{"formula": "Fd-3m Si(100) on P42/nmc ZrO2(100)", "xc": "r²SCAN+rVV10 with HSE06 band edges", "ΔEv (Si relative to ZrO2) [eV]": 4.31, "ΔEc (Si relative to ZrO2) [eV]": -0.270, "expt.": "the interface of Si with ZrO2: valence band offset 2.95 eV (Si's edge is the higher, film, XPS), conduction band offset 1.7 eV (ZrO2's edge is the higher, ultrathin film on Si, X-ray photoemission)"}
{"formula": "P-3m1 MgBr2(0001) on R-3m NaYS2(0001)", "xc": "r²SCAN+rVV10 with HSE06 band edges", "ΔEv (MgBr2 relative to NaYS2) [eV]": -3.88, "ΔEc (MgBr2 relative to NaYS2) [eV]": -1.60}
{"formula": "orthorhombic LaOS(201)/tetragonal Ga2AsP(100) [zincblende (110)]", "xc": "r²SCAN+rVV10", "work of separation [J/m2]": 0.898, "minimum atom–atom distance between film and substrate [angstrom]": 1.89, "potential step due to the interface dipole [eV]": -1.19}
{"formula": "hexagonal Nb2AlC(10-10)/cubic LaSb(100)", "xc": "r²SCAN+rVV10", "work of separation [J/m2]": 1.37, "minimum atom–atom distance between film and substrate [angstrom]": 2.73, "contact potential difference Φ(Nb2AlC) − Φ(LaSb) [eV]": 0.270}